Within r²SCAN molecular dynamics, one impact of a neutral 5 eV F atom on bare TiN(100) surface (incident along the normal, aimed at a point 0.1 Å from the highest Ti atom, on a line that passes 0.10 Å from Ti 0.2 Å below the top and 0.10 Å from N 2.2 Å below the top, slab at 0 K) (remark: not checked against measurements; the total energy wasn't well conserved; one trajectory, not a mean) is found to have a kinetic energy Ek of F after scattering from the surface of 0.68 eV and a fraction of incident energy retained by the reflected F of 13.6 %.